Simulation summary

gaseous GeBr3I, name: tribromoiodogermane / binary-encounter-Bethe (BEB) theory on G0W0 levels//ωB97X-D3(BJ) (remark: this method missed its lab check) / peak total electron-impact ionization cross section: 21.1 Å²
gaseous SiMe2(NMe2), name: (dimethylamido)dimethylsilicon / binary-encounter-Bethe (BEB) theory on Hartree-Fock orbitals with an ωB97M-V threshold (remark: this method missed its lab check) / peak total electron-impact ionization cross section: 17.1 Å²
gaseous GeF(NH2), name: amidofluorogermanium / binary-encounter-Bethe (BEB) theory on Hartree-Fock orbitals with an ωB97M-V threshold (remark: this method missed its lab check) / peak total electron-impact ionization cross section: 6.44 Å²
gaseous GaMe3(NCMe), name: (acetonitrile)trimethylgallium / binary-encounter-Bethe (BEB) theory on Hartree-Fock orbitals with an ωB97M-V threshold (remark: this method missed its lab check) / peak total electron-impact ionization cross section: 18.9 Å²
gaseous GaBrI, name: bromoiodogallium / binary-encounter-Bethe (BEB) theory on Hartree-Fock orbitals with an ωB97M-V threshold (remark: this method missed its lab check) / peak total electron-impact ionization cross section: 12.1 Å²
gaseous AlH(SiH3), name: hydrido(silyl)aluminium / binary-encounter-Bethe (BEB) theory on Hartree-Fock orbitals with an ωB97M-V threshold (remark: this method missed its lab check) / peak total electron-impact ionization cross section: 9.04 Å²
gaseous Ga(iPr)3, name: triisopropylgallium / binary-encounter-Bethe (BEB) theory on G0W0 levels//ωB97X-D3(BJ) (remark: this method missed its lab check) / peak total electron-impact ionization cross section: 30.7 Å²
gaseous GeMe3(NC4H8), name: trimethyl(pyrrolidino)germane / binary-encounter-Bethe (BEB) theory on Hartree-Fock orbitals with an ωB97M-V threshold (remark: this method missed its lab check) / peak total electron-impact ionization cross section: 24.3 Å²
gaseous B(iPr)Cl2, name: dichloro(isopropyl)borane / binary-encounter-Bethe (BEB) theory on G0W0 levels//ωB97X-D3(BJ) (remark: this method missed its lab check) / peak total electron-impact ionization cross section: 17.2 Å²
gaseous SnH3Ph, name: trihydrido(phenyl)tin / binary-encounter-Bethe (BEB) theory on G0W0 levels//ωB97X-D3(BJ) (remark: this method missed its lab check) / peak total electron-impact ionization cross section: 19.4 Å²
gaseous SeCl(NEtMe), name: chloro(ethylmethylamido)selenium / binary-encounter-Bethe (BEB) theory on Hartree-Fock orbitals with an ωB97M-V threshold (remark: this method missed its lab check) / peak total electron-impact ionization cross section: 17.1 Å²
gaseous NbF5(PH3), name: pentafluoro(phosphine)niobium / binary-encounter-Bethe (BEB) theory on G0W0 levels//ωB97X-D3(BJ) (remark: not checked against measurements) / peak total electron-impact ionization cross section: 13.9 Å² / electron energy at the peak of the ionization cross section: 102 eV
gaseous GeCl3(NiPr2), name: trichloro(diisopropylamino)germane / binary-encounter-Bethe (BEB) theory on Hartree-Fock orbitals with an ωB97M-V threshold (remark: this method missed its lab check) / peak total electron-impact ionization cross section: 28.8 Å²
gaseous Li(MeCp), name: (methylcyclopentadienyl)lithium / binary-encounter-Bethe (BEB) theory on Hartree-Fock orbitals with an ωB97M-V threshold (remark: this method missed its lab check) / peak total electron-impact ionization cross section: 16.0 Å²
gaseous ZnH(hmds), name: (bis(trimethylsilyl)amido)hydridozinc / binary-encounter-Bethe (BEB) theory on G0W0 levels//ωB97X-D3(BJ) (remark: this method missed its lab check) / peak total electron-impact ionization cross section: 31.2 Å²
gaseous GaH3(NCMe), name: (acetonitrile)trihydridogallium / binary-encounter-Bethe (BEB) theory on Hartree-Fock orbitals with an ωB97M-V threshold (remark: this method missed its lab check) / peak total electron-impact ionization cross section: 10.3 Å²